DFT results

1. normal spinel magnesium aluminum oxide, Cu_Al center: r²SCAN (remark: the spin is unsure) Cu local moment for q = 0 (PAW sphere) 0.96 μB, Cu local moment for q = -1 (PAW sphere) 0.67 μB
2. TiCl4(ads) → TiCl3(ads) + Cl(ads) on TiN(100) with mixed N/Ti termination: harmonic transition-state theory on rev-vdW-DF2 (remark: this method missed its lab check on barriers) log10(k1/s⁻¹), forward step, T = 200 °C 0.3, log10(k1/s⁻¹), forward step, T = 300 °C 2.6, log10(k1/s⁻¹), forward step, T = 400 °C 4.2, log₁₀(k_−1/s⁻¹), reverse step, per site with θ = 1 for each reacting adsorbate, T = 300 °C 9.6, base-10 logarithm of the reactive sticking coefficient at 300 °C 0.0
3. amorphous Zr2Al2O7, one He atom: r2SCAN+rVV10 (remark: not checked against measurements; a learned potential made the glass) 5-cell median of the bottleneck energy on the easiest permeation path through the glass, relative to the permeant in vacuum 1.95 eV, permeation activation energy EP including zero-point energy (highest point of the easiest path across the glass, gas-phase reference, 5-cell median) 2.05 eV, overall diffusion barrier along the optimal minimum-energy path (MEP) through the glass, referenced to the lowest-energy site (5-cell median) 1.68 eV, diffusion barrier height ΔE‡ + ΔZPE (highest point of the easiest path through the glass minus the lowest site, median of 5 cells) 1.72 eV
4. gas-phase dissociative electron attachment e⁻ + GeCl2(NEt2) → GeCl(NEt2)⁻ + Cl: r2SCAN-D4//ωB97X-D3(BJ) (remark: not checked against measurements) thermochemical onset at 0 K 1.59 eV
5. amorphous SiO2 bearing 4.1 OH groups per square nanometer, intact adsorbed acetic acid, surface concentration Γ = 0.69 nm⁻²: r2SCAN on r2SCAN+rVV10 geometries (remark: one small patch, and a learned potential made the glass; the surface is metastable, as it has a lower form) vacuum-level shift upon adsorption (vs. the adsorbate-free surface) 0.21 eV
6. alpha-gallium(III) nitride, Cu_i center, charge +1, atom: N with 4 Ga at 1.94 to 2.05 Å and 1 Cu at 2.00 Å, 2.0 Å from the defect: PBEsol ΔSCF on r2SCAN geometries (remark: such values missed their lab check) N 1s BE shift vs. pristine crystal 0.56 eV
7. bare β-Ga2O3(010), O atom (in C5HF6O2; bonded to C; accepting an H bond from O) of reacted hexafluoroacetylacetone (enol) (split into C5HF6O2 (on Ga and O) and H (on O)), coverage 0.73 per nm²: HSE06 ΔSCF on r2SCAN+rVV10 geometries (remark: not checked against measurements; the surface is metastable, as it has a lower form; other products may be lower) core-level O 1s binding-energy shift (relative to O bonded to C in gaseous Hhfac) -1.28 eV
8. α-AlF3(01-12) with one added AlF3 unit, ligand transfer F* + Si(CH3)4 → CH3* + SiF(CH3)3, which hands CH3 to the added Al atom (originally bonded to 5 F), 1.92 nm² cell: transition-state theory on ωB97M-V//r2SCAN+rVV10 (remark: r2SCAN+rVV10 missed its lab check on barriers; a higher saddle may lie on the way; the barrier may be largely the molecule's release from another site) log10 k_ads→TS (s⁻¹) at 150 °C, adsorbed state as reactant -3.8, log10 k_ads→TS (s⁻¹) at 250 °C, adsorbed state as reactant -0.5, log10 k_ads→TS (s⁻¹) at 350 °C, adsorbed state as reactant 1.8
9. SiO2/Si0.75Ge0.25(001) stack with the Si0.75Ge0.25 coherently strained to silicon, Si atom (bonded to 3 Si at 2.27 to 2.38 Å and 1 Ge at 2.62 Å; 1.1 Å from the defect's centre; 2.5 Å into the Si0.75Ge0.25 from the interface) at a regular Si-Si bond (charge 0; 1.4 Å into the Si0.75Ge0.25 from the interface) in a stack: HSE (remark: one small model of the interface; the alloy is an ordered stand-in; atoms move off their sites) q_Si (IAO, ground state) -0.12 e
10. NiCl2(10-14) with a single NiCl2 unit added, reaction Ni* + 2 Cl* + pyridine(g) → NiCl2(py)(g) (py = pyridine) at the added Ni atom (originally bonded to 4 Cl), cell area 1.44 nm²: ωB97M-V//r2SCAN+rVV10 (remark: not checked against measurements) total reaction energy per atom removed 0.03 eV
11. bare W(110) surface, reaction Ru(tmm)(CO)3 → C7H5O3Ru* + H* (by C-H scission; Ru(tmm)(CO)3 = tricarbonyl(trimethylenemethane)ruthenium) at a full inhibitor layer of acetylacetone (enol) (bound by Hacac → C5H7O2* + ½ H2; 2.7 per nm²), supercell area of 1.48 nm²: r2SCAN+rVV10 Bader partial charge on the reacting W atom in the transition-state structure 0.47 e, Bader partial charge on the reacting C atom in the transition-state structure -0.56 e, Bader partial charge on the reacting H atom in the transition-state structure -0.15 e
12. amorphous InGaZnO4, O atom (neighbours Ga at 1.87 Å (which has 4 O), Ga at 1.92 Å (4 O), In at 2.11 Å (5 O); 2.56 Å from the defect) at an O vacancy (charge +2; the missing O was bonded to 2 In and 2 Ga; nearest metals Ga at 2.2 Å, In at 2.3 Å, Ga at 2.3 Å, In at 2.7 Å and Zn at 3.0 Å): HSE06 ΔSCF on r2SCAN geometries (remark: not checked against measurements; a learned potential made the glass; includes a lasting rearrangement of the glass; without the cell's charged background, about 0.2 eV higher per unit of positive charge) O 1s core-level shift (CLS) from the mean O binding energy in the pristine film 0.79 eV
13. indium(III) antimonide-I, Mg_In center: r2SCAN+rVV10 Q_Bader(Mg), q = -1 1.54 e
14. adsorbed layer of CHC on Al-terminated Al3Ta(110), A = 1.4 nm²: rev-vdW-DF2 (remark: the surface itself rearranges; at best metastable in rev-vdW-DF2; may be far too high, as forms that rebuild the surface were set aside) φ (coverage 8.6 nm⁻²) 3.38 eV, q_Bader per adsorbate (average, 8.6 nm⁻²) -2.01 e
15. amorphous mixed oxide of indium, gallium and zinc in the atomic proportions 2:2:1, O atom (bonded to 3 In and 1 Ga; 3.67 Å from the defect) at interstitial H (charge -1; as a hydroxyl; nearest metals Zn at 2.4 Å, Zn at 2.5 Å, In at 2.8 Å, In at 2.9 Å and In at 2.9 Å): LAK on r2SCAN geometries (remark: such values missed their lab check; a learned potential made the glass; metals trap two of the electrons, and in HSE06 such forms are almost never as stable as charge +1; includes a lasting rearrangement of the glass) nuclear quadrupole coupling constant C_Q of ¹⁷O -1.91 MHz
16. SiHI(ads) → SiH(ads) + I(ads) on CoSi(100) with mixed Co/Si termination: r2SCAN+rVV10//rev-vdW-DF2 (remark: not checked against measurements; a bond is so stretched that an adsorbate may be little more than its pieces; the slab's lower magnetic state isn't used) ΔE_rxn (species adsorbed separately) 0.21 eV
17. gaseous Te(SH), name: (sulfanyl)tellurium: r2SCAN-D4//ωB97X-D3(BJ) (remark: not checked against measurements; a ground state's spin is unsure) adiabatic ionization energy 8.47 eV
18. Mg dopant on the Al sublattice at the (10-10)-plane 180° domain wall in wurtzite AlN, IDB* in the zigzag orientation, +4% equibiaxial strain transverse to the polarization, -1 charge state, 94 Å² of boundary per defect, propagation restricted to a planar wall: PBEsol on r2SCAN+rVV10 geometries (remark: not checked against measurements; uncorrected for its images' field, which can attract the wall) barrier to the wall stepping through the defect in the more favorable direction 1.634 eV, domain-wall step barrier through the defect, harder direction 1.836 eV, Ea for domain-wall motion past the defect (overall, easy direction) 1.913 eV, ΔE_barrier for the DW to pass the defect, overall, harder direction 1.923 eV
19. hydrogen interstitial defect in a-In-Zn-O, In/Zn = 5/1, 174-atom supercell, sample 4, EF at the CBM, referenced to ½H2: r²SCAN (remark: a learned potential made the glass; the activation energy is too high, to judge by measurements) E_f + Em (lowest formation energy, long-range migration barrier), q = +1 -0.42 eV
20. InP:C (F-43m, N_C = 7.3×10²⁰ cm⁻³, 3.7% of P sites), without spin-orbit coupling, r2SCAN+rVV10 cell size and shape kept as before doping, periodically spaced neutral dopants: LAK on r2SCAN geometries (remark: not checked against measurements) host-core-aligned shift of the valence band maximum (VBM) with doping 0.058 eV, remaining spectral weight at the top of the valence band 98 %, fraction of the valence band edge state on carbon 3.6 %, doping-induced conduction band edge shift (aligned at the host cores) -0.120 eV, spectral weight PKm(k) of the conduction band edge state 90 %, carbon character of the conduction band edge 4.3 %
21. amorphous mixed oxide of indium, gallium and zinc in the atomic proportions 5:1:6, In atom (bonded to 5 O; 3.07 Å from the defect) at interstitial H (charge -1; as a hydroxyl; nearest metals Zn at 2.4 Å, In at 2.6 Å, In at 2.8 Å, In at 2.9 Å and In at 3.1 Å): HSE06 on r2SCAN geometries (remark: such values missed their lab check, which had only other elements; a learned potential made the glass; metals trap two of the electrons, and in HSE06 such forms are almost never as stable as charge +1; includes a lasting rearrangement of the glass; the sign means little, as η is near 1) C_Q (e²qQ/h) of ¹¹⁵In -230 MHz
22. gas-phase reaction MgCp2 + NH3 → MgCp(NH2) + CpH: CCSD(T)//PBE0-D3(BJ) (remark: not checked against measurements; the saddle lies below the separated products; the barrier from the reactants' complex may be much higher) enthalpy of activation at 298 K (one step, relative to separated reactants) 81.7 kJ/mol
23. bond cleavage in CH3NCH2* yielding CH3NCH* and H* on the Mo/N-terminated (001) facet of β-phase Mo2N: r2SCAN+rVV10//rev-vdW-DF2 (remark: the same calculation in rev-vdW-DF2 missed its lab check) intrinsic activation energy of the surface step, from the adsorbed reactant 0.39 eV, ETS − E(gas-phase reactant) -2.28 eV
24. gaseous TeF2, name: tellurium difluoride: PBE0-D3(BJ)//ωB97X-D3(BJ) (remark: this method's mean absolute error is over its lab check's limit) adiabatic electron affinity Eea 2.31 eV
25. [Ru(H2O)6]³⁺(aq) + NCS⁻(aq) ⇌ [Ru(NCS)(H2O)5]²⁺(aq) + H2O, ligand, in any protonation state: thiocyanate: ωB97M-V/SMD//B3LYP-D4 with 12 explicit outer waters (remark: this method missed its lab check; the method's mean absolute error on like measurements is 1.8 log units) binding constant expressed as log10 K at 25 °C 4.8, ΔrG° at 25 °C -27.5 kJ/mol
26. gas-phase reaction Zn(acac)2(NHMe2) → Zn(acac)2 + HNMe2, acac: acetylacetonato: r2SCAN-D4//PBE0-D3(BJ) (remark: not checked against measurements) enthalpy of bond dissociation at 298 K 53.2 kJ/mol
27. InCl3 adsorbed on bare NiSi(010), in the setting Pnma, whose b is the shortest axis, coverage 0.89 per nm², intact: r2SCAN+rVV10 (remark: not checked against measurements; partly dissociated, with a bond stretched by over 18%; the thin slab distorts; counts from the monomer, though the vapour can be largely dimers; the surface is metastable, as it has a lower form; at best metastable, as a reacted form is lower in r2SCAN+rVV10) Ead (negative values indicate attraction to the surface) -3.61 eV
28. Si(111), with one H on each top Si atom, ordered monolayer of the alkene C12H7F17 (Si-H* + R-CH=CH2 → Si-CH2CH2R*, R = 1H,1H,2H,2H-perfluorodecyl), 2.23 molecules per nm², 2 per cell: rev-vdW-DF2 (remark: this kind of calculation missed its lab check; such changes were mostly too negative) ΔΦ (vacuum level shift, no band bending) -0.11 eV
29. wurtzite ZnO (P63mc), vacancy of O next to a vacancy of O, net spin 1 μB at charge +1 and 0 μB at charge 0: HISS (remark: one charge is never the lowest (negative U); the pair isn't bound at some charges; such values missed their lab check) Eem for electron capture at q = +1 (vertical, if radiative) 0.10 eV, vertical defect-to-conduction-band transition energy, initial charge 0 2.28 eV, vertical optical emission energy, defect to valence band, charge 0 before capture 1.18 eV, vertical valence-band-to-defect transition energy, initial charge +1 3.36 eV
30. amorphous HfO2 with 6.7 OH per nm², reaction O-H* + Hf(NMe2)4 → O-Hf(NMe2)3* + HNMe2 (Hf(NMe2)4 = tetrakis(dimethylamido)hafnium) at a full inhibitor layer of benzenethiol (bound by PhSH + OH* → C6H5S* + H2O; 4.2 per nm²), less one molecule per cell,, 1.19 nm² cell, gas at 10 Pa: transition-state theory on rev-vdW-DF2//r2SCAN+rVV10 (remark: not checked against measurements; a surface atom is drawn up, over an unknown barrier; from a constrained structure, not a true saddle; one patch of a glass that a learned potential made; the separated products may be too high; with estimated vibrations) log10 of the site-normalized net reaction rate in s⁻¹ at 150 °C, with competing channels neglected -15.9, log10 of the site-normalized net reaction rate in s⁻¹ at 250 °C, with competing channels neglected -13.9, log10 of the site-normalized net reaction rate in s⁻¹ at 350 °C, with competing channels neglected -12.5
31. bare Ru(0001) surface, reaction [C2H3O2]* + Hf(NMe2)4 → NMe2* + [C2H3O2]Hf(NMe2)3* (Hf(NMe2)4 = tetrakis(dimethylamido)hafnium) at a full inhibitor layer of acetic acid (bound by AcOH → C2H3O2* + ½ H2; 7.6 per nm²), in-plane cell area 1.57 nm², pressure of the gas 10 Pa: transition-state theory on r2SCAN+rVV10 (remark: not checked against measurements; from a constrained structure, not a true saddle; with estimated vibrations) log10 A (s⁻¹), reaction from the adsorbed state, 250 °C 8.6, log10 of the first-order rate constant for reaction of the adsorbed species, in s⁻¹, at 250 °C -35.7
32. diamond (carbon), Mg_C center, charge 0, spin 1, about C3v symmetry, nucleus: C with 4 C at 1.53 to 1.54 Å, 3.7 Å from the atom with the most spin, mean of 6 alike: HSE ¹³C hyperfine A-tensor eigenvalue closest to zero 1.93 MHz, principal ¹³C hyperfine coupling constant of intermediate magnitude 2.06 MHz, ¹³C hyperfine principal value Azz (largest in magnitude) 4.30 MHz, core spin-polarisation contribution to the ¹³C Fermi contact term -0.60 MHz